Computed values

the gas-phase dissociation SiHFCl2 → SiHFCl + Cl | CCSD(T)//ωB97X-D3(BJ) (remark: not checked against measurements) | energy required to break the bond at T = 0 K 4.88 eV
the gas-phase dissociation HfCl2(OMe)2 → HfCl2(OMe) + OCH3 | ωB97M-V//ωB97X-D3(BJ) (remark: not checked against measurements) | energy required to break the bond at T = 0 K 5.23 eV
splitting of a free VO<sub>2</sub>F molecule into neutral VO<sub>2</sub> and F fragments | B2GP-PLYP-D3(BJ)//ωB97X-D3(BJ) (remark: not checked against measurements) | energy required to break the bond at T = 0 K 6.11 eV
the gas-phase dissociation SiH2(thf) → SiH(thf) + H, thf: tetrahydrofuran | r2SCAN-D4//ωB97X-D3(BJ) (remark: not checked against measurements) | energy required to break the bond at T = 0 K 3.16 eV
gas-phase dissociation YH(OMe)2 → YH(OMe) + OCH3 | r2SCAN-D4//ωB97X-D3(BJ) (remark: not checked against measurements) | energy required to break the bond at T = 0 K 4.68 eV
removal of one oxygen atom from an isolated NbO(OH)3 molecule to leave Nb(OH)3 | B2GP-PLYP-D3(BJ)//ωB97X-D3(BJ) (remark: not checked against measurements; a ground state's spin is unsure) | energy required to break the bond at T = 0 K 8.01 eV
MnBr(CO)<sub>4</sub> → MnBr(CO)<sub>3</sub> + CO (gas phase) | r2SCAN-D4//ωB97X-D3(BJ) (remark: not checked against measurements) | energy required to break the bond at T = 0 K 1.21 eV
the gas-phase dissociation SeOCl → SeO + Cl | r2SCAN-D4//ωB97X-D3(BJ) (remark: not checked against measurements) | energy required to break the bond at T = 0 K 2.40 eV